First-principles data

Compound	Space group	System	Theory	Remark	Result
SrSiN2(110) surface	P21/c	outermost layer N, subsurface Si, N and Sr	r2SCAN	-	energy of occupied surface states above the valence band maximum 0.16 eV; offset of the empty surface band minimum below the bulk CBM 0.89 eV; isotropic surface stress f (tensile positive) 0.3 N/m
Li5TaO5(001) surface	C2/m	outermost layer a half-occupied layer of Li, subsurface Li and O	r2SCAN	-	energy of occupied surface states above the valence band maximum 0.14 eV; isotropic surface stress f (tensile positive) 0.2 N/m
SbPO4	P21/m	(101) surface, ending in O over O and P	r2SCAN+rVV10	-	energy of occupied surface states above the valence band maximum 0.65 eV; offset of the empty surface band minimum below the bulk CBM 0.89 eV; isotropic surface stress f (tensile positive) -0.4 N/m
BaS2O7(01-1) surface	P-1	outermost layer O, subsurface S and 2 O	r2SCAN	-	energy of occupied surface states above the valence band maximum 0.87 eV; isotropic surface stress f (tensile positive) 0.2 N/m
vacancy-ordered double perovskite Rb2PdBr6(110) surface	-	outermost layer 2 Br, subsurface Rb2PdBr2	r2SCAN+rVV10	-	energy of occupied surface states above the valence band maximum 0.12 eV; isotropic surface stress f (tensile positive) 0.0 N/m
CsLiCdP2O7	Pmc21	(110) surface, ending in 2 Cs over O	r2SCAN	-	energy of occupied surface states above the valence band maximum 0.43 eV; offset of the empty surface band minimum below the bulk CBM 0.31 eV; isotropic surface stress f (tensile positive) -0.1 N/m
Ba4Mg(CN2)4F2(010) surface	P21/c	outermost layer a half-occupied layer of N, subsurface 2 Ba	r2SCAN	-	energy of occupied surface states above the valence band maximum 0.29 eV; offset of the empty surface band minimum below the bulk CBM 0.42 eV; isotropic surface stress f (tensile positive) 0.2 N/m
Aurivillius-phase SrBi2Ta2O9	Cmc21	(110) surface, ending in O over BiO and TaO	r2SCAN	-	energy of occupied surface states above the valence band maximum 0.32 eV; isotropic surface stress f (tensile positive) -0.2 N/m
elpasolite Cs2KTbCl6(110) surface	-	outermost layer 2 Cl, subsurface Cs2KTbCl2	r2SCAN+rVV10	4f levels left out	energy of occupied surface states above the valence band maximum 0.35 eV; offset of the empty surface band minimum below the bulk CBM 0.11 eV; isotropic surface stress f (tensile positive) 0.0 N/m
Sr3Te2S(10-11) surface	P-3m1	outermost layer a half-occupied layer of Sr, subsurface Te, Sr and S	r2SCAN+rVV10	-	energy of occupied surface states above the valence band maximum 0.16 eV; isotropic surface stress f (tensile positive) 0.2 N/m
Na3VF6	P21/c	(10-1) surface, ending in F over F	r2SCAN+U	-	energy of occupied surface states above the valence band maximum 0.48 eV; isotropic surface stress f (tensile positive) -0.2 N/m
Ga2S3(010) surface	Imm2	outermost layer GaS, subsurface S	r2SCAN	-	energy of occupied surface states above the valence band maximum 0.10 eV; isotropic surface stress f (tensile positive) 0.8 N/m
WO3(010) surface	P212121	outermost layer a half-occupied layer of WO, subsurface O	r2SCAN	-	energy of occupied surface states above the valence band maximum 0.11 eV; isotropic surface stress f (tensile positive) 0.7 N/m
Ca4GaNbO8	P21/c	(10-1) surface, ending in NbO2 over Ca	r2SCAN	-	energy of occupied surface states above the valence band maximum 0.62 eV; isotropic surface stress f (tensile positive) 0.9 N/m
spinel MnSc2Se4(111) surface	-	outermost layer a half-occupied layer of Sc, subsurface Mn	r2SCAN	-	energy of occupied surface states above the valence band maximum 0.43 eV; isotropic surface stress f (tensile positive) 0.3 N/m
NaUP3O11	P21/c	(010) surface, ending in NaO over 2 O	r2SCAN	-	energy of occupied surface states above the valence band maximum 0.22 eV; offset of the empty surface band minimum below the bulk CBM 0.24 eV; isotropic surface stress f (tensile positive) 0.2 N/m